We ran PBE+D3(BJ) on the α-quartz germania (0001) surface (slab thickness = 7.5 Å) (remark: doubtful: it includes the strain energy of another functional's geometry) and found that its surface energy is 1.14 J/m2.